Calculated properties

DFT-LDA gives CsIBr6 (space group R-3) a calculated Eg^dir of 1.484 eV.

DFT-LDA gives CsLiWO4 (space group I-4) a calculated Eg^dir of 4.685 eV.

hybrid DFT (HSE06) gives BaTa2As2O11 (space group R-3m, No. 166) ([1-100]–[11-20] shear strain: +3%) a calculated Eg^dir of 4.280 eV.

CAM-B3LYP predicts that Sr2LaO3F (space group P4/nmm) has a calculated Eg^dir of 6.153 eV.

DFT (r2SCAN) predicts that Y2ScInN4 (space group Cmmm, No. 65) has a calculated Eg^dir of 1.280 eV.

PBEsol0 gives RbReO4 (space group I41/a) (+3% biaxial strain in the (100) plane) a calculated Eg^dir of 6.441 eV.

TASK gives Mg6Te5Se (space group C2/m) (-2.4% uniaxial strain along [010]) a calculated Eg^dir of 2.540 eV.

HSE06+D3 gives CFN (space group Imm2, No. 44) a calculated Eg^dir of 7.842 eV and an orientationally averaged effective hole mass (harmonic average) of 4.461 m_e.